DFT results

Crystal  Symmetry  Case  Method  Lowest direct Eg^QP (G0W0 from r2SCAN) [eV]  Difference between the direct and fundamental band gaps (G0W0 from r2SCAN) [eV]
Li7AlTa2O10  P-1  -  G₀W₀@r2SCAN  7.11  0.05
Sc₂CF₂  P3̄m1  -  G₀W₀@r2SCAN  2.57  0.42
TlBiCl₆  C2/m  start: r²SCAN  G₀W₀@r2SCAN  3.45  0.37
Al₄GeAs₄O₁₈  Cmm2  -  G₀W₀@r2SCAN  3.97  0.00